First-principles data

VTaCSe2 (P3m1) by HSE06+D3(BJ) -> density of states within about 0.2 eV of the Fermi level 0.152 states/eV per atom, shear modulus (Hill average) 79.15 GPa, Young's modulus (Hill average) 187.5 GPa, elastic constant C11 313.7 GPa, elastic constant C12 54.49 GPa, elastic constant C13 28.95 GPa
Pt2AuZn (Pmm2) by WC -> density of states within about 0.2 eV of the Fermi level 0.429 states/eV per atom, mean Fermi velocity 6.111 10⁵ m/s
SrAgIn2Ge (I4mm) by optB88-vdW -> density of states within about 0.2 eV of the Fermi level 0.252 states/eV per atom
Fe3Ga2Al (P4/mmm) by PBEsol+SOC -> density of states within about 0.2 eV of the Fermi level 1.086 states/eV per atom, largest spin moment on one atom 0.893 μB, largest orbital moment on one atom, in size 0.045 μB
SnGe5C2 (Cmm2), under an applied pressure of 6 GPa by HSE06 (remark: doubtful: the cell's symmetry or starting geometry may have kept it from a lower structure) -> density of states within about 0.2 eV of the Fermi level 0.168 states/eV per atom
MnCrB2 (Amm2) by TPSS -> density of states within about 0.2 eV of the Fermi level 0.630 states/eV per atom, mean Fermi velocity 2.771 10⁵ m/s, spin polarisation near the Fermi level 16.12 %, largest spin moment on one atom 1.891 μB
CaCd2Ag2 (I4/mmm) by optB88-vdW -> density of states within about 0.2 eV of the Fermi level 0.458 states/eV per atom
Mg4SnSb (P4/mmm) by PBEsol (remark: doubtful) -> density of states within about 0.2 eV of the Fermi level 0.385 states/eV per atom
Cu3Au-type PdCu3 by r²SCAN+rVV10 -> density of states within about 0.2 eV of the Fermi level 0.341 states/eV per atom, energy relative to the I4/mmm structure -8.39 meV/atom
Sc6Sn2C (Fm-3m), keeping the Sc6Sn2O lattice by LDA -> density of states within about 0.2 eV of the Fermi level 0.923 states/eV per atom
Pt4ZnGe2 (P4/mmm) by optB88-vdW -> density of states within about 0.2 eV of the Fermi level 0.302 states/eV per atom
Gd3ScO (Pm-3m), -2.4% biaxial strain in the (001) plane by HISS (remark: not the ground state) -> density of states within about 0.2 eV of the Fermi level 0.408 states/eV per atom, spin polarisation near the Fermi level 29.62 %, largest spin moment on one atom 7.311 μB, energy relative to the unstrained cell 9.979 meV/atom, mean in-plane stress, positive in tension -2.846 GPa
WVGe2Si2 (Cm) by optB88-vdW -> density of states within about 0.2 eV of the Fermi level 0.362 states/eV per atom
La2Co2Al (Immm) by HSE06 -> density of states within about 0.2 eV of the Fermi level 0.579 states/eV per atom, shear modulus (Hill average) 19.57 GPa, Young's modulus (Hill average) 53.83 GPa, Poisson's ratio (Hill average) 0.375, longitudinal speed of sound in a polycrystal 3.784 km/s, transverse speed of sound in a polycrystal 1.692 km/s
NbB4 (P63/mmc) by LDA -> density of states within about 0.2 eV of the Fermi level 0.304 states/eV per atom
PtTi2S3Se3 (P3m1) by rVV10 -> density of states within about 0.2 eV of the Fermi level 0.237 states/eV per atom, shear modulus (Hill average) 24.21 GPa, Young's modulus (Hill average) 60.73 GPa, elastic constant C11 125.2 GPa, elastic constant C12 35.54 GPa, elastic constant C13 20.04 GPa
Hf2NiGa3 (R-3m) by HSE06 -> density of states within about 0.2 eV of the Fermi level 0.526 states/eV per atom, shear modulus (Hill average) 81.71 GPa, Young's modulus (Hill average) 205.4 GPa, elastic constant C11 246.8 GPa, elastic constant C12 77.22 GPa, elastic constant C13 85.14 GPa
V2NSb (P63/mmc) by r2SCAN -> density of states within about 0.2 eV of the Fermi level 1.046 states/eV per atom
TiTaW2 (F-43m) by LDA -> density of states within about 0.2 eV of the Fermi level 1.046 states/eV per atom, mean Fermi velocity 5.593 10⁵ m/s
AlNbPt2 (P4/mmm) by HSE06 -> density of states within about 0.2 eV of the Fermi level 0.491 states/eV per atom, mean Fermi velocity 5.123 10⁵ m/s, shear modulus (Hill average) 88.85 GPa, Young's modulus (Hill average) 236.3 GPa, elastic constant C11 331.2 GPa, elastic constant C12 156.6 GPa
ZrTiSe2Te2 (P3m1) by HSE06+D3(BJ) -> density of states within about 0.2 eV of the Fermi level 0.218 states/eV per atom, shear modulus (Hill average) 30.50 GPa, Young's modulus (Hill average) 72.84 GPa, elastic constant C11 96.09 GPa, elastic constant C12 16.67 GPa, elastic constant C13 17.43 GPa
Pt2AgGa (P4/mmm) by TM -> density of states within about 0.2 eV of the Fermi level 0.231 states/eV per atom, mean Fermi velocity 10.47 10⁵ m/s
AuGaO2 (P63/mmc) by PBEsol -> density of states within about 0.2 eV of the Fermi level 0.091 states/eV per atom
CaAg3Zn2 (P6/mmm) by r2SCAN -> density of states within about 0.2 eV of the Fermi level 0.315 states/eV per atom, Drude plasma energy (mean over directions) 6.714 eV, Drude plasma energy (in the basal plane) 5.707 eV, Drude plasma energy (along c) 8.372 eV, resistivity times mean free path, ρλ (mean over directions) 11.82 10⁻¹⁶ Ω m², resistivity times mean free path, ρλ (in the basal plane) 15.16 10⁻¹⁶ Ω m²
ScTe (scandium monotelluride) (P63/mmc), (0001) plane strained biaxially by +0.8% by r²SCAN+SOC -> density of states within about 0.2 eV of the Fermi level 0.599 states/eV per atom, energy relative to the unstrained cell 0.864 meV/atom, mean in-plane stress, positive in tension 0.690 GPa
MnFe2Ni3 (P2/m) by TASK -> density of states within about 0.2 eV of the Fermi level 0.585 states/eV per atom, spin polarisation near the Fermi level -55.96 %, largest spin moment on one atom 3.668 μB
Sc3Ir2Ag (P4/mmm) by HSE06 (remark: doubtful) -> density of states within about 0.2 eV of the Fermi level 0.274 states/eV per atom
EuCuGe3 (I4mm) by vdW-DF2 -> density of states within about 0.2 eV of the Fermi level 0.597 states/eV per atom, spin polarisation near the Fermi level 49.14 %, largest spin moment on one atom 6.594 μB
Mg2Cu3Si (R-3m) by LDA (VWN) -> density of states within about 0.2 eV of the Fermi level 0.243 states/eV per atom
CdSnSe (P3m1) by LDA -> density of states within about 0.2 eV of the Fermi level 0.337 states/eV per atom, mean Fermi velocity 7.928 10⁵ m/s, shear modulus (Hill average) 21.41 GPa, Young's modulus (Hill average) 56.56 GPa, elastic constant C11 80.77 GPa, elastic constant C12 24.37 GPa
RhSn2 (Fm-3m) by HSE06 -> density of states within about 0.2 eV of the Fermi level 0.316 states/eV per atom, mean Fermi velocity 9.899 10⁵ m/s
HfNbRuZn (I4/mmm), [001], [110] shear strain component = +1.12% by r2SCAN -> density of states within about 0.2 eV of the Fermi level 0.675 states/eV per atom, energy relative to the unstrained cell 0.379 meV/atom, shear stress 0.662 GPa